First-principles data

Q: What does DFT-HSE06 give for Na_Zn-Ag_Zn in wurtzite ZnO (ground-state structure at each charge state q) (remark: the pair may not be bound; it may have changed its form; not checked against measurements)?
A: The thermodynamic transition level ε(-1/-2) relative to the valence band maximum under +2% biaxial strain in the (001) plane is 1.890 eV.